Calculated properties

According to PBEsol on HSE06 geometries, Al on Si's site next to B on Si's site in Si2N2O [Cmc21] (charge -1, spin 1/2, about C1 symmetry) has a total spin population on the Al atoms of 0.00 electrons, a total spin population on the B atoms of -0.01 electrons, a total spin population on the N atoms of 0.87 electrons, a total spin population on the O atoms of 0.12 electrons and a total spin population on the Si atoms of 0.02 electrons.
According to harmonic transition-state theory on rev-vdW-DF2, the reaction N2H4* → 2 NH2* on Ir(111) precovered with 1.9 (EtCp) per nm² (1.61 nm² cell) (remark: this method missed its lab check on clean surfaces' barriers; any barrier to entering the layer is left out) has a log₁₀ of the reaction probability per gas-surface collision at 300 °C, without blocking by the layer of 0.0.